Calculated properties

## tetragonal LiMgSb (P4_2/mmc, No. 131)
r2SCAN meta-GGA results
ρ_calc: 3.50 g cm⁻³
formation energy ΔEcp relative to the most competing phases: 40 meV per atom
cohesive energy Ec: 2.61 eV/atom

## Li3Ga (P63/mmc)
r2SCAN, for the best-conducting or the mean polarisation results
lowest plasmon energy ħω_p (highest-conductivity or averaged polarization): 11.37 eV

## orthorhombic NbO2I (Ama2, No. 40)
r2SCAN meta-GGA results
effective hole mass mh* along the direction of largest mass: 2.25 mₑ
splitting between the top two valence bands at the VBM: 0.27 eV
minimum interband spacing to the next-higher band over near-edge electron states: 0.26 eV
minimum splitting between the top two valence bands near the VBM: 0.00 eV
mean in-plane me* (r²SCAN): 0.49 mₑ

## monoclinic ordered Hg0.5Cd0.5O (C2/m, No. 12)
r2SCAN+D4 results
ρ_calc: 9.30 g cm⁻³
formation energy ΔEcp relative to the most competing phases: -15 meV per atom

## monoclinic Na2LiB3O6 (C2/c, No. 15)
r2SCAN meta-GGA results
low-frequency dielectric constant: 7.0

## triclinic CsTl7(TeO3)4 (P1, No. 1)
a fit to the RPA's screening (on r2SCAN's bands) results
screening wave vector: 1.22 Å⁻¹

## cubic Li6Co7Al16 (Fm-3m, No. 225)
r2SCAN, for the best-conducting or the mean polarisation results
remark: above a zero of ε1 at 1.89 eV that is too damped to count
lowest plasmon energy ħω_p (highest-conductivity or averaged polarization): 16.45 eV

## tetragonal NdCo2Ru2B4 (P-4, No. 81)
r2SCAN+rVV10, from the Fermi surface results
average plasma frequency: 1.80 eV

## hexagonal NaTaSe2 (P6_3/mmc, No. 194)
r2SCAN+rVV10 results
ρ_calc: 7.56 g cm⁻³
formation energy ΔEcp relative to the most competing phases: 15 meV per atom
cohesive energy Ec: 4.81 eV/atom

## Tm2Hg4Cd2Zn (C2/m)
r2SCAN meta-GGA results
ρ_calc: 12.23 g cm⁻³
formation energy ΔEcp relative to the most competing phases: 96 meV per atom
total DOS at the Fermi energy: 0.35 per eV per atom

## lautite (CuAsS)
HSE06 with spin-orbit coupling results
minimum direct gap minus fundamental gap from HSE06 with spin-orbit coupling: 0.36 eV
SOC-induced band gap narrowing (HSE06): 0.01 eV

## orthorhombic BaGaSbO (Cmcm, No. 63)
r2SCAN meta-GGA results
ρ_calc: 5.95 g cm⁻³
formation energy ΔEcp relative to the most competing phases: 178 meV per atom
cohesive energy Ec: 4.05 eV/atom